First-principles data

When NbWSe4 (Cm) is calculated with r2SCAN+rVV10, the volume is 21.3 Å^3/atom.
When Mo2VN3 (Amm2) is calculated with HSE06, the volume is 9.4 Å^3/atom.